Computed values

PBEsol gives CaGeO8S2 (No. 166) a CBM effective mass of 0.56 mₑ.